First-principles data

TiRuFeGe (F-43m), (110) surface, film thickness 4.2 Å; TASK (remark: doubtful); max. atomic spin moment m_s 2.696 Bohr magnetons
BaH5O3Br (P4/nmm), N substituting for O (1-fold site), 1 in 12; r2SCAN+D3(BJ) (remark: doubtful: the result may have an error that comes from the set-up or the analysis); max. atomic spin moment m_s 0.297 Bohr magnetons
CrSCl (Pmmn), sheet, 2 layers; HLE17; max. atomic spin moment m_s 3.317 Bohr magnetons
fluorite-type vanadium dihydride, Sn atom occupying a vanadium lattice site, site fraction 1/16; r2SCAN meta-GGA (remark: doubtful: the result may have an error that comes from the set-up or the analysis); max. atomic spin moment m_s 1.495 Bohr magnetons
K3ReH6 (Fm-3m), (110) surface, film thickness 9.0 Å; TASK; max. atomic spin moment m_s 1.908 Bohr magnetons
MnFe3CoNi (P4mm), (110) surface, film thickness 3.5 Å; DFT (PBEsol); max. atomic spin moment m_s 3.642 Bohr magnetons
ScVP2O8 (C2/m); DFT (PBEsol); max. atomic spin moment m_s 1.450 Bohr magnetons
MnCl2Br2 (P-1); r2SCAN+rVV10; max. atomic spin moment m_s 3.169 Bohr magnetons
SmSeO3Cl (Pnma), (010) surface, film thickness 3.6 Å; HLE17; max. atomic spin moment m_s 5.184 Bohr magnetons
CrClBr2 (C2/m), sheet, 1 layer; r2SCAN+rVV10+SOC; max. atomic spin moment m_s 3.013 Bohr magnetons; magnitude of the largest atomic orbital magnetic moment 0.003 Bohr magnetons
NaVF4 (P2_1/c); r2SCAN meta-GGA; max. atomic spin moment m_s 1.610 Bohr magnetons
Li2NbVSe4 (P-6m2), (11-20) surface, film thickness 3.4 Å; r2SCAN meta-GGA; max. atomic spin moment m_s 1.983 Bohr magnetons
ErSCl (Pmmn); HSE03; max. atomic spin moment m_s 2.989 Bohr magnetons
VSCl (C2/m), sheet, 2 layers; r2SCAN meta-GGA; max. atomic spin moment m_s 1.833 Bohr magnetons
CrMnO4 (Cmcm); r2SCAN+rVV10 (remark: not the ground state); max. atomic spin moment m_s 3.861 Bohr magnetons
La3SmN4 (Pm-3m); r2SCAN+SOC; max. atomic spin moment m_s 5.007 Bohr magnetons; magnitude of the largest atomic orbital magnetic moment 0.850 Bohr magnetons
GdCoB2 (Cc); BEEF-vdW; max. atomic spin moment m_s 6.779 Bohr magnetons
Ir2MnTe6 (C2/m), (010) surface, 4.0 Å film; HSEsol; max. atomic spin moment m_s 4.441 Bohr magnetons
Y4Rh (I-42d); WC (remark: doubtful: a missing or small moment may come from starting with too little spin, or none); max. atomic spin moment m_s 0.003 Bohr magnetons
Ti3Co2Cu, (110) slab, ~8 Å thick, outermost Co replaced by Rh; DFT (PBEsol) (remark: doubtful); max. atomic spin moment m_s 0.244 Bohr magnetons
Sr2GdO4 (Pbam), (100) surface, film thickness 15.3 Å; HSE06 hybrid DFT; max. atomic spin moment m_s 6.832 Bohr magnetons
HfTiVS4Te2 (Cm); HSE06+D3(BJ); max. atomic spin moment m_s 1.793 Bohr magnetons
BaIrPtO6 (P312); SCAN; max. atomic spin moment m_s 1.289 Bohr magnetons
CaCoAsO4F (C2/c); DFT (PBEsol); max. atomic spin moment m_s 2.546 Bohr magnetons